Computed values

Compound; Symmetry; Case; Method; Result
cubic Eu2Si4N7; F-43m; -; DFT-PBE; V/N 12 Å³/atom
Mn2CrCl6; Pnnm; element: Cr; r2SCAN+U+V (U and V by linear response); largest atomic magnetic moment from r²SCAN+U+V 4.51 μ_B
monoclinic La2CdPtO6; P21/c; -; r2SCAN+rVV10; V/N 14 Å³/atom
Co4As3P9; R3; -; DFT-r2SCAN; "calculated density 5.13 g/cm3; decomposition energy (negative if stable) 22 meV/atom; cohesive energy per atom 4.06 eV/atom; DOS at E_F 0.01 per eV per atom"